Simulation summary

wurtzite AlN (P63mc), Ge on Al's site next to Mg on Al's site, charge 0
functional: r2SCAN meta-GGA
remark: such values missed their lab check
N 1s binding energy shift from the defect-free crystal in the initial-state approximation, for one atom 3.4 Å from the defect centre (lower value of 2 site types at this distance): -0.80 eV
initial-state N 1s core-level shift (CLS, binding-energy scale) from pristine bulk for one atom in the shell 3.4 Å from the defect center, higher in value of the shell's 2 site classes: 0.02 eV